1. IrPt4Zn5 (space group P4/mmm): r2SCAN colour parameter L* 80, a* 1, b* 6, colour coordinate C* (CIELAB) 6